We ran r2SCAN + T-matrix and Boltzmann transport on Ga on C's site in 4H-SiC (P63mc) (4H polytype, hexagonal (h) C site, neutral, 1 unpaired electron, 1e20 defects/cm³) (remark: this method missed its lab check; leaves out scattering by the defect's spin or reorientation; rough, as its electronic state depends on the k-points) and found that its mean phonon-defect scattering rate from the mass change alone (2 THz) is 0.34 ns⁻¹, its mean phonon-defect scattering rate from the mass change alone (3 THz) is 2.1 ns⁻¹, its mean phonon-defect scattering rate from the mass change alone (4 THz) is 9.7 ns⁻¹, its mean phonon-defect scattering rate from the mass change alone (6 THz) is 150 ns⁻¹, its mean phonon-defect scattering rate from the mass change alone (8 THz) is 120 ns⁻¹ and its mean phonon-defect scattering rate from the mass change alone (12 THz) is 60 ns⁻¹.

We ran PBEsol (partly with r2SCAN force constants) + T-matrix and Boltzmann transport on Ni_In in bixbyite In2O3 (Ia-3) (S6-symmetric In site, charge -1, 2 unpaired electrons, no free-carrier scattering, 1e20 defects/cm³) (remark: the same calculation in r2SCAN missed its lab check on dopants that give free carriers; leaves out scattering by the defect's spin or reorientation) and found that its mean phonon-defect scattering rate from the mass change alone (0.5 THz) is 0.0040 ns⁻¹, its mean phonon-defect scattering rate from the mass change alone (1 THz) is 0.062 ns⁻¹, its mean phonon-defect scattering rate from the mass change alone (1.5 THz) is 0.32 ns⁻¹, its mean phonon-defect scattering rate from the mass change alone (2 THz) is 1.1 ns⁻¹, its mean phonon-defect scattering rate from the mass change alone (3 THz) is 10 ns⁻¹ and its mean phonon-defect scattering rate from the mass change alone (4 THz) is 23 ns⁻¹.

We ran r2SCAN + T-matrix and Boltzmann transport on W_Si in diamond cubic Si (charge -1, 1 unpaired electron, no free-carrier scattering, 1e20 defects/cm³) (remark: this method missed its lab check on dopants that give free carriers; leaves out scattering by the defect's spin or reorientation; sensitive to a small gap between the defect's levels) and found that its mean phonon-defect scattering rate from the mass change alone (1 THz) is 1.1 ns⁻¹, its mean phonon-defect scattering rate from the mass change alone (1.5 THz) is 9.5 ns⁻¹, its mean phonon-defect scattering rate from the mass change alone (2 THz) is 96 ns⁻¹, its mean phonon-defect scattering rate from the mass change alone (3 THz) is 180 ns⁻¹, its mean phonon-defect scattering rate from the mass change alone (4 THz) is 78 ns⁻¹ and its mean phonon-defect scattering rate from the mass change alone (6 THz) is 73 ns⁻¹.

We ran r2SCAN + T-matrix and Boltzmann transport on Au on Ga's site in wurtzite GaN (P63mc) (charge -2, no free-carrier scattering, 1e20 defects/cm³) (remark: this method missed its lab check on dopants that give free carriers) and found that its mean phonon-defect scattering rate from the mass change alone (1 THz) is 0.17 ns⁻¹, its mean phonon-defect scattering rate from the mass change alone (1.5 THz) is 1.1 ns⁻¹, its mean phonon-defect scattering rate from the mass change alone (2 THz) is 5.2 ns⁻¹, its mean phonon-defect scattering rate from the mass change alone (3 THz) is 110 ns⁻¹, its mean phonon-defect scattering rate from the mass change alone (4 THz) is 75 ns⁻¹ and its mean phonon-defect scattering rate from the mass change alone (6 THz) is 33 ns⁻¹.

We ran r2SCAN + T-matrix and Boltzmann transport on Pb_In in rhombohedral GaInZnO4 (R3m) (ordered model, charge +1, no free-carrier scattering, 1e20 defects/cm³) (remark: this method missed its lab check on dopants that give free carriers; the real, disordered material conducts heat much less well) and found that its mean phonon-defect scattering rate from the mass change alone (0.5 THz) is 0.011 ns⁻¹, its mean phonon-defect scattering rate from the mass change alone (1 THz) is 0.19 ns⁻¹, its mean phonon-defect scattering rate from the mass change alone (1.5 THz) is 1.4 ns⁻¹, its mean phonon-defect scattering rate from the mass change alone (2 THz) is 19 ns⁻¹, its mean phonon-defect scattering rate from the mass change alone (3 THz) is 21 ns⁻¹ and its mean phonon-defect scattering rate from the mass change alone (4 THz) is 35 ns⁻¹.

We ran PBEsol (partly with r2SCAN force constants) + T-matrix and Boltzmann transport on Na_Al in cubic AlSb (F-43m) (charge -2, no free-carrier scattering, 1e20 defects/cm³) (remark: the same calculation in r2SCAN missed its lab check on dopants that give free carriers; rough, as an atom is too loosely held to be harmonic) and found that its mean phonon-defect scattering rate from the mass change alone (0.5 THz) is 9e-05 ns⁻¹, its mean phonon-defect scattering rate from the mass change alone (1 THz) is 0.0020 ns⁻¹, its mean phonon-defect scattering rate from the mass change alone (1.5 THz) is 0.029 ns⁻¹, its mean phonon-defect scattering rate from the mass change alone (2 THz) is 0.11 ns⁻¹ and its mean phonon-defect scattering rate from the mass change alone (3 THz) is 0.045 ns⁻¹.

When H_N in beta-Si3N4 (2c (on the threefold axis) N site, charge -2, H relaxed off the site, like an interstitial beside a vacancy, no free-carrier scattering, 1e20 defects/cm³) is calculated with r2SCAN + T-matrix and Boltzmann transport (remark: this method missed its lab check on dopants that give free carriers; this method makes the pure crystal's conductivity far too high), the mean phonon-defect scattering rate from the mass change alone (2 THz) is 0.026 ns⁻¹, the mean phonon-defect scattering rate from the mass change alone (3 THz) is 0.17 ns⁻¹, the mean phonon-defect scattering rate from the mass change alone (4 THz) is 0.33 ns⁻¹, the mean phonon-defect scattering rate from the mass change alone (6 THz) is 2.1 ns⁻¹, the mean phonon-defect scattering rate from the mass change alone (8 THz) is 9.1 ns⁻¹ and the mean phonon-defect scattering rate from the mass change alone (12 THz) is 16 ns⁻¹.

When Ba_C in cubic C (Fd-3m) (charge -2, no free-carrier scattering, 1e20 defects/cm³) is calculated with r2SCAN + T-matrix and Boltzmann transport (remark: this method missed its lab check on dopants that give free carriers), the mean phonon-defect scattering rate from the mass change alone (4 THz) is 9.7 ns⁻¹, the mean phonon-defect scattering rate from the mass change alone (6 THz) is 270 ns⁻¹, the mean phonon-defect scattering rate from the mass change alone (8 THz) is 640 ns⁻¹, the mean phonon-defect scattering rate from the mass change alone (12 THz) is 92 ns⁻¹, the mean phonon-defect scattering rate from the mass change alone (16 THz) is 58 ns⁻¹ and the mean phonon-defect scattering rate from the mass change alone (24 THz) is 76 ns⁻¹.